r2SCAN+rVV10 run on rubidium pentasulfide [P2₁2₁2₁, #19], (010) facet, top layer half a layer of Rb₂S₂, then S, S, S, RbS, RbS, S, S, S and Rb₂S₂, from the bulk band edges finished: VBM depth below vacuum = 4.56 eV
DFT-r2SCAN run on Cu₂SrGeS₄ [P3₂21, #154], (0001) facet, top layer half a layer of Sr, then S, from the bulk band edges finished: VBM depth below vacuum = 3.74 eV
DFT-HSE06 run on copper zinc silicon sulfide [Pc, #7], (010) facet, top layer CuZnS₂, then SiS, from the bulk band edges finished: VBM depth below vacuum = 6.08 eV
DFT-HSE06 run on Ti₄Sr₃BaO₁₂ [I4mm, #107], (100) facet, top layer half a layer of Ti₄O₈, then BaSr₃O₄, from the bulk band edges finished: VBM depth below vacuum = 6.49 eV
DFT-HSE06 run on AgBi3O6 [P2/m], (100) surface, ending in half a plane of O over Bi, from the bulk band edges finished: VBM depth below vacuum = 6.14 eV
DFT-HSE06 run on VSnSbO₆ [P4₂nm, #102], (110) facet, top layer 3 O, then Sn₂V₂Sb₂O₆, from the bulk band edges finished: VBM depth below vacuum = 7.17 eV
DFT-HSE06 run on Ca₄CN₄ [Pnma, #62], (001) facet, top layer Ca, then N, from the bulk band edges finished: VBM depth below vacuum = 2.30 eV
DFT-HSE06 run on W₂CuLi₂O₈ [P1̄, #2], (101) facet, top layer O, then Li, from the bulk band edges finished: VBM depth below vacuum = 8.28 eV
DFT-HSE06 run on CuAg₂F₄ [Cmmm, #65], (201) facet, top layer F, then Ag₂CuF₂, from the bulk band edges finished: VBM depth below vacuum = 6.91 eV
DFT-HSE06 run on Hf₂SrBaO₆ [I4̄2m, #121], (001) facet, top layer Hf₂O₄, then BaSrO₂, from the bulk band edges finished: VBM depth below vacuum = 6.36 eV
DFT-r2SCAN run on magnesium orthotitanate [P4₁22, #91], (100) facet, top layer half a layer of O, then Mg₃TiO₄, 2 O and 2 Ti, from the bulk band edges finished: VBM depth below vacuum = 7.26 eV
DFT-r2SCAN run on chromium carbodiimide [R3̄c, #167], (101̄1) facet, top layer N, then CN, from the bulk band edges finished: VBM depth below vacuum = 6.51 eV
DFT-HSE06 run on nickel tungstate [P2/c, #13], (110) facet, top layer O, then O, from the bulk band edges finished: VBM depth below vacuum = 9.22 eV
DFT-HSE06 run on Nb₃YS₆ [P6₃/mcm, #193], (101̄1) facet, top layer half a layer of Nb, then S, S, Nb, S and Y, from the bulk band edges finished: VBM depth below vacuum = 4.40 eV
DFT-r2SCAN run on lithium niobite [R3m, #160], (011̄11) facet, top layer O, then Li, from the bulk band edges finished: VBM depth below vacuum = 3.31 eV
DFT-HSE06 run on NiFeTi₂Sb₂ [R3m, #160], (101̄1) facet, top layer Fe, then Ti, from the bulk band edges finished: VBM depth below vacuum = 4.01 eV
DFT-HSE06 run on MoVFeO₇ [P1̄, #2], (101) facet, top layer O (out of FeO₂), then Mo, 2 O, O, FeO (out of FeO₂) and 2 O, from the bulk band edges finished: VBM depth below vacuum = 9.59 eV
DFT-r2SCAN run on AgSn2(PO4)3 [R-3c], (01-12) surface, ending in half a plane of AgO2 over PO2, from the bulk band edges finished: VBM depth below vacuum = 7.86 eV
r2SCAN+U run on Fe₂Sr₃O₅ [Cmmm, #65], (110) facet, top layer half a layer of Sr, then O, Sr and O, from the bulk band edges finished: VBM depth below vacuum = 2.89 eV
DFT-HSE06 run on Bi₂ErO₄Cl [P4/mmm, #123], (001) facet, top layer half a layer of Cl, then Bi, from the bulk band edges (remark: 4f levels left out) finished: VBM depth below vacuum = 7.35 eV
DFT-HSE06 run on Sn₂TeSe₃ [Pm, #6], (201̄) facet, top layer Sn, then Se, Se, Sn and Te, from the bulk band edges finished: VBM depth below vacuum = 5.45 eV
DFT-r2SCAN run on ScSe₂ [C2/m, #12], (201) facet, top layer Se, then Se and Sc, from the bulk band edges finished: VBM depth below vacuum = 5.88 eV
DFT-HSE06 run on stannous sulfate [P1̄, #2], (001) facet, top layer O, then Sn, from the bulk band edges finished: VBM depth below vacuum = 6.13 eV
DFT-HSE06 run on AgLa₃GeS₇ [P6₃, #173], (112̄0) facet, top layer La, then S, from the bulk band edges finished: VBM depth below vacuum = 4.79 eV